First-principles data

Formula  Space group  Case  Functional  Remark  Result
amorphous In-Ga-Zn-O (In:Ga:Zn = 2:1:2)  -  Ga atom (neighbours O at 1.91, 1.93, 1.94 and 2.08 Å; H at 1.68 Å; nearest metal In at 2.96 Å; 1.58 Å from the defect) at an O vacancy holding one H (charge 0; as H on metal; the missing O was bonded to 2 In and 1 Ga; nearest metals Ga at 1.6 Å, In at 1.7 Å, Ga at 3.3 Å, In at 3.4 Å and Zn at 3.5 Å)  r²SCAN  not checked against measurements; a learned potential made the glass; it may ionize in a larger cell; this method's Ga and In couplings were 30 to 70% too small in two measured radicals; the isotropic part lacks core polarization; this form is never the stable one in HSE06  isotropic ⁶⁹Ga hyperfine coupling -102 MHz; principal ⁶⁹Ga hyperfine value (smallest in size) -89.0 MHz; principal ⁶⁹Ga hyperfine value (middle in size) -109 MHz; principal ⁶⁹Ga hyperfine value (largest in size) -110 MHz
gallium substituting for hafnium near the interface of amorphous HfO2 on amorphous In3GaZn2O8  -  5.8 Å into the amorphous HfO2 from interface 2, at a site bonded to 6 O  HSE  one site in one model; a metastable level; this method missed its lab check  vertical level above valence band of amorphous In3GaZn2O8 (charge 0 to -1) 2.42 eV; relaxation energy after the vertical transition (charge 0 to -1) 1.41 eV; mass-weighted displacement ΔQ between the charge states (0/-1) 5.6 amu^½ Å
isolated slab with 6 metal-atom layers built from bulk ferroelectric Pca21 HfO2 in the (100) orientation  -  polar axis c, 1×2 cell, bare, doped with 1 Ce for Hf per 51 Å² cell, dopants in the second cation layer  r2SCAN on r2SCAN+rVV10 geometries  the same calculation in r2SCAN+rVV10 missed its lab check  segregation energy from the film's middle (negative if favorable) -0.101 eV per Ce
orthorhombic (Pca2_1) Hf0.5Zr0.5O2(001) ferroelectric capacitor with Mo(110) electrodes at zero bias  -  8 cation planes thick, ordered alloy, bcc Mo strained to fit the film, abrupt single-domain model, polarization counted from cubic fluorite, with Mo in place of all the outermost cations and 1 O added for each outermost cation at its top interface  LDA on r2SCAN+rVV10 geometries  not checked against measurements; sensitive to spin  difference between the polarities in the two interfaces' mean electron barrier (polarized up minus down) -0.07 eV
Nb_Zr in a-Ru50Zr50  -  mean over sites  PBEsol on r2SCAN geometries  the same calculation in r2SCAN missed its lab check; a learned potential made the glass; only 1 site gave a value; sites were chosen for an easy hop of the host's atom  activation energy of the vacancy hop relative to Zr's own (barrier difference less binding) 0.31 eV
carbon substituting for oxygen together with added hydrogen near the amorphous HfO2/amorphous InGaZnO4 interface  -  6.7 Å into the amorphous InGaZnO4 from interface 1  HSE  one site in one model; a metastable level; the glass itself may hold the carrier; the passivant doesn't stay bonded at the defect; includes a wider rearrangement of the stack; this method missed its lab check  transition level above valence band of amorphous InGaZnO4 (+2/+1) 2.52 eV; transition level above valence band of amorphous InGaZnO4 (+1/0) 2.42 eV
HfSiO4  I41/amd  F on O's site next to Ti on Hf's site, charge 0, spin 1/2, about Cs symmetry, nucleus: Ti with 7 O at 2.01 to 2.33 Å, part of the defect and with the most spin  DD-PBE0 on HSE06 geometries  -  net spin on the atom (in its Voronoi cell) 0.924 electrons
RuCp2/Re(0001) adsorption system with no coadsorbates  -  coverage 0.95 per nm², intact  vdW-DF2  partly dissociated, with a bond stretched by over 18%; at best metastable, as a reacted form is lower in r2SCAN+rVV10  shortest bond from adsorbate Ru to surface Re 2.61 Å